DFT results

non-crystalline SiO2 with 1 mol of OH per 6 mol of Si (simulation cell Si36O75H6), reaction Si-O + NH3 → Si-NH2 + H-O of one molecule with one Si-O bond, minimum over the sampled bonds of this type by r2SCAN+rVV10 (remark: barely checked against measurements; the glass is a bond-switching model; probably about 0.2 eV too low, to judge by coupled cluster on molecules) → saddle-point energy (isolated molecule + pristine glass taken as zero) 0.24 eV
alpha-quartz SiO2, Sn_Si-F_O, charge 0, spin 1/2, about C1 symmetry, nucleus: O with 1 Si at 1.59 Å and 1 Sn at 1.93 Å, 1.93 Å from the atom with the most spin by PBEsol on HSE06 geometries → ¹⁷O isotropic hyperfine coupling constant -76.0 MHz, ¹⁷O dipolar hyperfine coupling T (A∥ = a_iso + 2T) -18.1 MHz, ¹⁷O CQ -5.12 MHz, integrated spin magnetization in the atom's Voronoi volume 0.114 electrons
gas-phase reaction WF6 + SiF(OH)(OSiH3)2 → W(OSiF(OSiH3)2)F5 + HF, second reactant: a molecular model of a silanol beside a fluoride; surface modeled: silica by PW6B95-D3(BJ)//ωB97X-D3(BJ) (remark: not checked against measurements) → ΔH of reaction at 298 K -14.4 kJ mol⁻¹
Al2O3/Ge(001), Al atom (bonded to 5 O at 1.80 to 1.90 Å; 3.2 Å into the amorphous Al2O3 from the interface) in a stack by HSE06 ΔSCF (remark: atoms' shifts narrowly missed their lab check; one small model of the interface; the frozen core made Al's shifts 12% off in test molecules) → Al 2p core-electron binding energy shift (ΔCEBE), with the a-Al2O3 interior average set to zero -0.19 eV
gaseous InCl(OH), name: chloro(hydroxo)indium by binary-encounter-Bethe (BEB) theory on Hartree-Fock orbitals with an ωB97M-V threshold (remark: not checked against measurements) → peak total electron-impact ionisation cross-section 8.74 Å², electron energy at the ionization cross section maximum 80 eV
polycrystalline L12 Al3Sc interconnect line with a 1 nm nonconducting liner, trench twice as deep as wide, 295 K, diffuse walls, grain length three times the conductor's width by r2SCAN + a Boltzmann-Landauer line model (remark: not checked against measurements; some of the line model's inputs missed their lab checks; the grain boundaries' resistance may depend on the cell) → line resistance (12 nm trench width) 928 Ω/μm
Si(100)-(2×1):H with one H per dimer atom, etch step (*Si)2(*SiH)Si(CH3) + HCl(g) → (*Si)2SiCl(CH3) + *SiH2 (HCl breaking the Si-Si dimer bond), 1.18 nm² slab model by transition-state theory on rev-vdW-DF2//r2SCAN+rVV10 (remark: r2SCAN+rVV10 missed its lab check on barriers) → log10 reaction rate (s⁻¹ per free site, from gas, 1 Torr, 25 °C) -13.0, log10 reaction rate (s⁻¹ per free site, from gas, 1 Torr, 250 °C) -6.2, log10 reaction rate (s⁻¹ per free site, from gas, 1 Torr, 600 °C) -2.5, log base 10 of the per-second reaction rate constant of the adsorbed species at 25 °C -6.3, log base 10 of the per-second reaction rate constant of the adsorbed species at 250 °C 1.4
gas-phase reaction IrI3 → IrI2 + I by PBE0-D3(BJ) (remark: a ground state's spin is unsure) → Ir-I internuclear distance to the outgoing ligand in the undissociated reactant 2.483 Å, total Mayer-Wiberg bond order to the leaving ligand 1.00, relaxed force constant of the cleaved bond, before cleavage 224 N/m, net Bader charge on the leaving group in the reactant -0.02 e, electronic dissociation energy to frozen fragments 218 kJ mol⁻¹
the gas-phase dissociative ionization e⁻ + AlMe2(OtBu) → AlMe2⁺ + OtBu + 2 e⁻ by ωB97M-V//ωB97X-D3(BJ) (remark: not checked against measurements) → thermodynamic threshold energy at 0 K 11.15 eV
Al-substituted SrTiO3 perovskite (2 Al replacing Ti, 1 O vacancy, 4-f.u. cell), minimum-energy configuration among those examined, no residual stress, sp. gr. P4/mmm by r2SCAN+rVV10 (remark: not checked against measurements) → greatest distance of any O atom from its ideal site 0.13 Å
SiGe (F-43m) with N on 1.56% of the Si sites (3.7×10²⁰ cm⁻³), ordered alloy, periodic array of neutral dopants, at the undoped r2SCAN lattice, no spin-orbit coupling by TASK on r2SCAN geometries (remark: not checked against measurements) → rms electron–defect scattering matrix element of the dopant multiplied by supercell volume Ω, for q = 0.57 Å⁻¹ at 0.04 eV from the conduction band edge 160 eV Å³
reaction Rh(MeCp)(chd)(g) + 9/4 (CH3)3CNH2(g) → Rh(s) + 75/8 C2H4(g) + 9/4 HCN(g), chd: 1,3-cyclohexadiene by ωB97M(2) with measured sublimation enthalpies (remark: the same calculation in ωB97M-V missed its lab check) → reaction enthalpy at 298 K 9.61 eV